B substituting for N in Sc4NS (space group C2/m) (1 in 6) was studied in HSE12s, where its average DOS within approximately ±0.4 eV of the Fermi level equals 0.491 states/eV per atom. Within DFT-PBEsol, a neutral Te vacancy defect (Vac$_\text{Te}$) in BaLaTe$_{2}$ (space group P6$_{3}$/mmc, No. 194) (calculated in a cell of 32 atoms) is found to have an average DOS within approximately ±0.4 eV of the Fermi level of 0.599 states/eV per atom. A Pt-for-Co substitution (Pt$_\text{Co}$) (next to 6 Sc and 3 Zn) in ScCoZn (space group P31m, No. 157) (1 in every 9 substituted) was studied in DFT-r2SCAN, where its average DOS within approximately ±0.4 eV of the Fermi level equals 0.726 states/eV per atom. A Zr-for-Ta substitution (Zr$_\text{Ta}$) (site 2 of 2) in TaNb$_{3}$P$_{4}$ (space group Cm, No. 8) (1 in every 4 substituted) was studied in r²SCAN+SOC (remark: doubtful: it includes the strain energy of another functional's geometry), where its energy of substitution equals -0.38 eV. Within DFT-HSE06, Ru substituting for Rh (site 1 of 2) in Rh3Ni2CuAl6 (space group C2/m) (1 in 9) is found to have an energy of substitution of 0.50 eV. A neutral Ti vacancy defect (Vac$_\text{Ti}$) (site 1 of 3) in NbTi$_{3}$O$_{8}$ (space group Cm, No. 8) (calculated in a cell of 36 atoms) was studied in optB88-vdW, where its average DOS within approximately ±0.4 eV of the Fermi level equals 0.426 states/eV per atom. Within DFT-HSE06, the (110) surface of AgAlO2 (space group I-42d) (8.7 Å film) is found to have a conduction band minimum below the vacuum level of 4.20 eV. The (10$\bar{1}$0) face of Sc$_{3}$PtGa$_{5}$ (space group P$\bar{6}$2m, No. 189) (17.2 Å thick layer) was studied in PET-OMat-S (machine-learned potential), where its E$_{surf}$ equals 1.28 J/m². Within DFT-PBEsol, Cu$_{5}$Al (space group P3m1, No. 156) is found to have an average DOS within approximately ±0.4 eV of the Fermi level of 0.309 states/eV per atom. A free-standing 2D crystal of HfS$_{2}$ was studied in DFT-PBEsol, where its conduction band minimum below the vacuum level equals 5.21 eV. The (010) face of HfIn$_{2}$ (space group Cmmm, No. 65) (20.2 Å thick layer) was studied in rMS-RPBEl (remark: doubtful: it includes the strain energy of another functional's geometry), where its E$_{surf}$ equals 1.13 J/m². CsCuZrSe$_{3}$ (space group Cmcm, No. 63) was studied in DFT-r2SCAN, where its computed largest energy gap near the Fermi level equals 0.529 eV and its computed energy of the lowest unoccupied state relative to the highest occupied state equals 0.529 eV. The (100) face of BaRu$_{2}$Ge$_{2}$ (space group Fddd, No. 70) (7.9 Å thick layer) was studied in DFT-PBEsol, where its average DOS within approximately ±0.2 eV of the Fermi level equals 0.822 states/eV per atom. An Al-for-Ge substitution (Al$_\text{Ge}$) in Zr$_{2}$TiGeO$_{8}$ (space group I$\bar{4}$, No. 82) (1 in every 4 substituted) was studied in SCAN+rVV10 (remark: doubtful: it includes the strain energy of another functional's geometry), where its energy of substitution equals -1.26 eV. BaGaAlTe$_{4}$ (space group P4/nbm, No. 125) was studied in rev-vdW-DF2, where its electron band mass equals 0.27 mₑ. Within DFT-HSE06, an As-for-Sb substitution (As$_\text{Sb}$) (13-fold site) in Ti$_{2}$Fe$_{3}$Sb$_{2}$ (space group R3m, No. 160) (1 in every 8 substituted) is found to have an energy of substitution of -0.45 eV. The (100) face of Sb$_{5}$Se$_{5}$S$_{2}$ (space group C2/m, No. 12) (19.7 Å thick layer) was studied in HSEsol, where its electron work function equals 4.46 eV. The (010) face of Mo$_{2}$Co$_{3}$Si$_{4}$ (space group Imm2, No. 44) (11.6 Å thick layer) was studied in DFT-r2SCAN, where its electron work function equals 4.63 eV. Within BLYP, the (100) face of HfNiGe$_{2}$ (space group Pmn2$_{1}$, No. 31) (7.8 Å thick layer) is found to have an electron work function of 3.91 eV. Within SevenNet-0 (machine-learned potential), Ba$_{2}$SrSb$_{2}$ (space group P$\bar{3}$m1, No. 164) is found to have a formation enthalpy of -1.05 eV/atom. RhPt$_{3}$Pd$_{3}$ (space group R$\bar{3}$, No. 148) was studied in DFT-r2SCAN, where its average DOS within approximately ±0.4 eV of the Fermi level equals 1.555 states/eV per atom. Within DFT-HSE06, CdZn2HgSTe3 (space group Amm2) is found to have a direction-averaged hole mass m$_{h}$ (harmonic mean) of 0.202 mₑ and an energy of mixing ΔE$_{mix}$ (reference states: CdHg$_{3}$STe$_{3}$ and CdZn$_{3}$STe$_{3}$, both in space group Amm2) of 6.660 meV per atom. Within PET-OMat-S (machine-learned potential), Cu substituting for Pt (site 2 of 4) in Hf2Pt9Zn (space group P4/mmm) (1 in 18) is found to have an energy of substitution of 0.83 eV. MgHf$_{5}$N$_{6}$ (space group C2/m, No. 12) was studied in DFT-PBEsol, where its average DOS within approximately ±0.4 eV of the Fermi level equals 0.224 states/eV per atom, its G$_{Hill}$ equals 184.6 GPa, its Young's modulus (Voigt–Reuss–Hill average) equals 450.3 GPa, its Poisson's ratio (Voigt–Reuss–Hill average) equals 0.220, its longitudinal sound speed in the polycrystalline material equals 6.430 km/s and its shear sound speed (polycrystalline) equals 3.854 km/s.